First-principles data

Q: What does DFT (PBEsol) give for PbRuF₆ in R-3 (with the lattice vectors of PbMnF₆)?
A: The frequency of the lowest Γ-point optical mode (negative values denote imaginary frequencies) is 88.28 1/cm.

Task: estimate the DFT (PBEsol) result for MnCr2Se4 in P-1.
Answer: formation energy from the elements -0.46 eV per atom

Task: estimate the HSE06 hybrid DFT result for W₂CSi in Pmm2.
Answer: density of electronic states g(E) within roughly 0.2 eV on either side of the Fermi level 0.317 states/eV per atom, ⟨v_F⟩ 5.003 10⁵ m/s, arithmetic mean of the Voigt and Reuss shear moduli 119.8 GPa, E_VRH 313.7 GPa, ν (Hill average) 0.309 and polycrystalline longitudinal sound velocity 5.766 km/s

Task: estimate the SevenNet-l3i5 (machine-learned potential) result for NaAu₃SnTe₄ in P-43m.
Answer: formation energy from the elements -0.14 eV per atom

Task: estimate the DFT (PBEsol) result for CsRbCu₂BrCl₃ in Cm.
Answer: calculated smallest direct gap 1.685 eV

Task: estimate the r2SCAN meta-GGA result for baddeleyite-type titanium dioxide (remark: without LO-TO splitting).
Answer: highest Γ-point phonon frequency 795 1/cm
Experiment gives TiO2 (rutile, P42/mnm) a highest zone-centre phonon of 24.78 THz, or 826.6 cm⁻¹ (B2g mode, Raman scattering).

Q: What does DFT (PBEsol) give for wurtzite silicon carbide (-1.2% [1-100] uniaxial strain)?
A: The calculated smallest direct gap is 3.857 eV.
Experimentally, unstrained SiC (3C, F-43m) has a smallest direct gap of 6.0 eV (298 K).

Q: What does DFT-LDA give for SrPtWO6 in P312?
A: The calculated band gap is 1.86 eV.

Q: What does r²SCAN+D3(BJ) give for Hf3S4Te2 in C2/m?
A: The frequency of the lowest Γ-point optical mode (negative values denote imaginary frequencies) is 31.82 1/cm.

Q: What does BEEF-vdW give for Ru3AlNi2 in P3m1?
A: The volume is 13.1 A^3/atom.

Q: What does r2SCAN meta-GGA give for SrLaAuGa in F-43m?
A: The density of electronic states g(E) within roughly 0.2 eV on either side of the Fermi level is 0.689 states/eV per atom and the ⟨v_F⟩ is 4.682 10⁵ m/s.

Q: What does MACE-MPA-0 (machine-learned potential) give for InGaSe₃ in P6₃/mmc (remark: without LO-TO splitting)?
A: The highest Γ-point phonon frequency is 234 1/cm.

Q: What does SevenNet-l3i5 (machine-learned potential) give for ordered Hg₀.₄Zn₀.₆S in R3m?
A: The arithmetic mean of the Voigt and Reuss shear moduli is 20.09 GPa, the E_VRH is 54.14 GPa, the second-order elastic constant C11 is 83.36 GPa, the second-order elastic constant C12 is 47.01 GPa, the second-order elastic constant C13 is 40.61 GPa and the second-order elastic constant C33 is 111.4 GPa.

Q: What does HSE06 hybrid DFT give for ZnMgPtSb in F-43m?
A: The frequency of the lowest Γ-point optical mode (negative values denote imaginary frequencies) is 42.84 1/cm.

Task: estimate the HISS result for Hf₄AuZn in Cmmm.
Answer: volume 20.2 A^3/atom

Task: estimate the r2SCAN meta-GGA result for hexagonal lithium peroxide ((11-20) biaxial strain, ε_∥ = +2%, ε_⊥ = 0).
Answer: ΔE vs. the undeformed cell 3.751 meV/atom and mean in-plane stress (negative in compression) 3.586 GPa

Q: What does r2SCAN meta-GGA give for Heusler TaCo₂Ga (biaxially strained by -2.4% in the (001) plane)?
A: The density of electronic states g(E) within roughly 0.2 eV on either side of the Fermi level is 0.195 states/eV per atom, the ⟨v_F⟩ is 4.875 10⁵ m/s, the spin polarization around the Fermi energy is 99.70 %, the largest atomic spin magnetic moment is 1.137 Bohr magnetons, the ΔE vs. the undeformed cell is 13.79 meV/atom and the mean in-plane stress (negative in compression) is -6.955 GPa.

Task: estimate the PET-OMAD-S (machine-learned potential) result for La4BiAsSb2 in P2/m.
Answer: frequency of the lowest Γ-point optical mode (negative values denote imaginary frequencies) 23.11 1/cm

Task: estimate the r2SCAN meta-GGA result for In4GaP2Sb3 in R3m (+0.8% biaxial strain in the (0001) plane).
Answer: volume 30.4 A^3/atom

Q: What does DFT (PBEsol) give for Lu₂Mg in P6₃/mmc (remark: without LO-TO splitting)?
A: The highest Γ-point phonon frequency is 246 1/cm.

Q: What does r2SCAN meta-GGA give for AgAuCuSbSe₄ in I-4?
A: The calculated density is 6.533 g/cm^3, the mean nearest-neighbor separation is 2.485 Å, the unit cell dimension a is 5.762 Å, the c lattice constant is 12.34 Å, the avg. distance from Ag to its 4 NNs is 2.633 Å and the avg. distance from Au to its 4 NNs is 2.585 Å.

Q: What does rVV10 give for HgSnS₂ in P6₃mc?
A: The frequency of the lowest Γ-point optical mode (negative values denote imaginary frequencies) is 12.88 1/cm.

Task: estimate the DFT-LDA result for InAl₃AsSb₃ in Amm2 (remark: doubtful: the gap is so narrow that the bands may be inverted).
Answer: reciprocal of the direction-averaged inverse hole effective mass 0.105 m_0

Q: What does PET-OMAD-S+D3(BJ) (machine-learned potential) give for MgCd5S6 in P3m1?
A: The volume is 23.7 A^3/atom.

Task: estimate the r2SCAN meta-GGA result for Ta₂NbTiN₄ in Pmm2 (with the lattice vectors of Ta₂NbVN₄).
Answer: electron-phonon mass enhancement parameter λ 0.331 and conduction-electron mean free path at 300 K 5.463 nm

Q: What does PET-OMat-S (machine-learned potential) give for MgHfZrZn in P4mm?
A: The bulk modulus B_0 is 71 GPa.

Task: estimate the OFR2 result for In4GaAs5 in Imm2.
Answer: formation energy from the elements -0.32 eV per atom

Q: What does optB88-vdW give for GaAlSb2 in R3m?
A: The volume is 30.0 A^3/atom.

Q: What does r2SCAN meta-GGA give for SrClI in P4/nmm?
A: The calculated density is 4.320 g/cm^3, the mean nearest-neighbor separation is 3.158 Å, the unit cell dimension a is 4.816 Å, the c lattice constant is 8.285 Å and the Cl-site bond length averaged over the 12 nearest neighbours is 3.418 Å.
In the lab, SrClI (phase not stated) shows a density of 4.1 g/cm³ (Eu2+-doped).

Task: estimate the DFT (PBEsol) result for In₂Al₂NSb₃ in Pmm2.
Answer: volume 25.5 A^3/atom

Task: estimate the DFT (PBEsol) result for Zr₂ZnAl in Pmmm.
Answer: bulk modulus B_0 110 GPa

Q: What does DFT (PBEsol) give for Ca₂Zn₃O₅ in R-3m (remark: doubtful)?
A: The reciprocal of the direction-averaged inverse hole effective mass is 0.927 m_0.